Within one-shot HSE06 on r2SCAN+rVV10 orbitals and geometries, a free-standing (001) slab of monoclinic (P21/c) HfO$_{2}$ with 6 cation layers (2×1 cell, bare, doped with 2 Gd for Hf and 1 O vacancy per 53 Å² cell, dopants in the second cation layer) (remark: not checked against measurements; includes a move of the O vacancy to the surface; the k-mesh can miss a band edge; 4f levels left out) is found to have an ionisation energy (face near the dopants) of 7.07 eV, an ionisation energy (far face) of 8.18 eV, an electron affinity (face near the dopants) of 2.50 eV, an electron affinity (far face) of 3.61 eV and a calculated band gap (counting any surface states) of 4.57 eV.